First-principles data

Within derived from HSE06, and from the Bethe-Salpeter equation (on r2SCAN's bands, from G0W0's gap), with any spin-orbit correction, V2O3(SeO4)2 [C2/c] is found to have a photon energy of the first bright exciton, with its try's spin-orbit shift of 3.23 eV.

wolframite-type ScNbO4 [P2/c] was studied in derived from HSE06, and from the Bethe-Salpeter equation (on r2SCAN's bands, from G0W0's gap), with any spin-orbit correction, where its photon energy of the first bright exciton, with its try's spin-orbit shift equals 4.81 eV.

BaTi2O5 (barium titanium oxide) [C2] was studied in derived from HSE06, and from the Bethe-Salpeter equation (on r2SCAN's bands, from G0W0's gap), with any spin-orbit correction, where its photon energy of the first bright exciton, with its try's spin-orbit shift equals 4.35 eV.

SrAl4O7 (strontium aluminum oxide) [C2/c] was studied in derived from HSE06, and from the Bethe-Salpeter equation (on r2SCAN's bands, from G0W0's gap), with any spin-orbit correction, where its photon energy of the first bright exciton, with its try's spin-orbit shift equals 6.27 eV.

Within derived from HSE06, and from the Bethe-Salpeter equation (on r2SCAN's bands, from G0W0's gap), with any spin-orbit correction, Pr2O2S [P-3m1] is found to have a photon energy of the first bright exciton, with its try's spin-orbit shift of 4.58 eV.

hexagonal Pr2O3 was studied in derived from HSE06, and from the Bethe-Salpeter equation (on r2SCAN's bands, from G0W0's gap), with any spin-orbit correction, where its photon energy of the first bright exciton, with its try's spin-orbit shift equals 5.62 eV.

melilite-type Ba2MgGe2O7 was studied in the Bethe-Salpeter equation (on r2SCAN's bands, from G0W0's gap), with any spin-orbit correction, where its photon energy of the first bright exciton, with its try's spin-orbit shift equals 5.99 eV.

Sm(OH)2Cl [Pnma] was studied in derived from HSE06+D3, and from the Bethe-Salpeter equation (on r2SCAN's bands, from G0W0's gap), with any spin-orbit correction, where its photon energy of the first bright exciton, with its try's spin-orbit shift equals 7.40 eV.

Within derived from HSE06, and from the Bethe-Salpeter equation (on r2SCAN's bands, from G0W0's gap), with any spin-orbit correction, HfO2 (hafnium oxide) [Pca21] is found to have a photon energy of the first bright exciton, with its try's spin-orbit shift of 6.07 eV.

cubic Sc2O3 [Ia-3] was studied in derived from the Bethe-Salpeter equation (on r2SCAN's bands, from G0W0's gap), with any spin-orbit correction, where its photon energy of the first bright exciton, with its try's spin-orbit shift equals 6.23 eV.